DFT (r2SCAN) gives Heusler HfPd2Al (at p = 16 GPa) a DOS within ~0.2 eV of E_F of 0.531 states/eV per atom and a ⟨v_F⟩ of 4.882 10⁵ m/s.